r2SCAN run on Cu in Fm-3m, cleavage through a sheet of In on Cu sites in the (111) plane, 9.04 In per nm² or 1 per 2 primitive cells of the plane, neutral cell, cut between atomic planes 2.06 Å apart, with In in the crystal before cleaving finished: partial charge on indium from Bader analysis = 0.31 e, shortest indium-copper distance = 2.527 Å, expansion perpendicular to the sheet = 0.52 Å
r2SCAN run on indium interstitial in amorphous Zr2Al2O7, charge +3, mean over cells (remark: a learned potential made the glass) finished: Bader charge of In in the initial state of the migration = 1.98 e, total magnetisation at the starting point of the migration path = 0.0 Bohr magnetons, distance from In to its nearest atom at the start of migration = 2.06 Å, glass strain energy at the initial minimum of the migration path = 5.05 eV
r2SCAN run on bixbyite diindium trioxide, gallium substituting for indium next to molybdenum substituting for indium (Ga_In–Mo_In), charge +3, on the In site with 6 O at 2.13 to 2.23 Å finished: net Bader charge of one indium atom located 4.6 Å from the centre of the defect = 1.95 e, net Bader charge of one indium atom located 4.8 Å from the centre of the defect = 1.94 e
r2SCAN run on hexagonal tantalum(III) nitride (TaN) in #187, indium diffusing by the vacancy mechanism, on N's site, paired with a vacancy of N (remark: a structure wasn't relaxed in its final electronic state) finished: Bader atomic charge of indium in the transition-state configuration = -0.34 e, local magnetic moment on In in the transition state = 0.01 Bohr magnetons, relaxation volume ΔV_rel at the transition state = 22.2 Å³, shortest In–N separation in the transition-state geometry = 2.10 Å, shortest In–Ta separation in the transition-state geometry = 2.39 Å